DFT results

| formula | symmetry | method | formation enthalpy [eV atom⁻¹] |
|---|---|---|---|
| ThWO4(TeO3) | P21/c | DFT (r2SCAN) | -2.5 |
| V2RhGa | Pmmn | DFT (r2SCAN) | -0.4 |
| Ca12Pd6Sn | Im-3 | DFT (r2SCAN) | -0.5 |
| C7H10CuN2O6 | P-1 | r²SCAN+rVV10 | -0.5 |
| BaZnZr2N4 | Cmcm | DFT (r2SCAN) | -1.3 |
| TiPd8Cu2 | C2/m | DFT (r2SCAN) | -0.3 |
| Na2ZnPtO4 | P2/m | DFT (r2SCAN) | -1.4 |
| Y3ScMg12 | P4/mmm | DFT (r2SCAN) | -0.1 |
| AgAuSnSe4 | Imma | r²SCAN+rVV10 | -0.2 |
| Cu2HfTeSeS | C2/m | DFT (r2SCAN) | -0.8 |
| Eu2Rh5B4 | Fmmm | DFT (r2SCAN) | -0.7 |
| La3InSe6 | Cmc21 | r²SCAN+rVV10 | -1.9 |
| KAgTiTe3 | P21/m | r²SCAN+rVV10 | -0.8 |
| CaY3Zn4 | P4/mmm | DFT (r2SCAN) | -0.4 |
| Cs5PaF9 | Cmc21 | DFT (r2SCAN) | -3.4 |
| TiRuPt | Cm | DFT (r2SCAN) | -0.7 |
| Sc8CuIn3 | P63mc | DFT (r2SCAN) | -0.4 |
| Bi2MgMnO6 | P21/c | r²SCAN+U | -1.9 |
| BaV2F6 | P-31m | r²SCAN+U | -3.4 |
| Ag2Cu2F7 | C2/m | r²SCAN+U | -1.6 |
| RbTlHg2Cl8 | P-1 | r²SCAN+rVV10 | -1.1 |
| RbNp3O9 | P1 | r²SCAN+U | -2.9 |
| NaNd(SeO4)2 | I-4m2 | DFT (r2SCAN) | -1.7 |
| Ba3V4S13 | C2/c | r²SCAN+rVV10 | -1.3 |
| ScOF | Pnma | DFT (r2SCAN) | -4.0 |
| Nb3V2W3 | Immm | DFT (r2SCAN) | 0.0 |
| Ca6P3F | Cmc21 | r²SCAN+rVV10 | -1.6 |
| Ca2MnCl6 | Pnnm | r²SCAN+U+rVV10 | -2.4 |
| MoRu3Al2 | P4/mmm | DFT (r2SCAN) | -0.5 |
| Sr2RuNbO6 | I4/m | DFT (r2SCAN) | -2.7 |
| Rb4As3 | Cmcm | r²SCAN+rVV10 | -0.6 |
| ScHf6N | C2/c | DFT (r2SCAN) | -0.5 |